First-principles data

We ran HSE on Ti3Pt (space group Pm-3n) (-2% (111) biaxial strain) and found that its lowest q = 0 optical phonon frequency ν_opt (minus sign if imaginary) is 116.8 cm-1.

We ran r²SCAN on praseodymium chromite (PrCrO3) (space group R-3c) and found that its formation energy from the elements is -3.12 eV per atom.

We ran OFR2 on InGa4P3Sb2 (space group R3m) and found that its V/N is 24.3 Å3/atom.

We ran HSE on Cs2NaIrCl6 (space group Fm-3m) (+1.6% axial strain in the [110] direction) and found that its theoretical band gap is 3.06 eV.